First-principles data

[DFT-HSE06] 4H-CSi, B at the C position paired with a Si-on-C antisite defect, 4H polytype, charge 0, spin 1/2, on the quasi-cubic site of C and the quasi-cubic site of C, about C1 symmetry, nucleus: Si with 4 C at 1.88 to 1.89 Å, 4.78 Å from the atom with the most spin (remark: the isotropic part lacks core polarization): ²⁹Si principal hyperfine coupling constant (smallest in magnitude) = -7.61 MHz, intermediate-magnitude principal value of the ²⁹Si hyperfine tensor = -7.99 MHz, ²⁹Si principal hyperfine coupling constant of largest magnitude = -13.4 MHz